First-principles data

With r²SCAN+rVV10, we obtain for ZB GaN containing 8.33% magnesium and 8.33% germanium (cation basis) (stress-free, Ga40Mg4Ge4N48 SQS supercell, one configuration) an average QTAIM atomic charge of Ga of 1.65 e, an average QTAIM atomic charge of Ge of 2.05 e, an average QTAIM atomic charge of Mg of 1.69 e and an average QTAIM atomic charge of N of -1.69 e.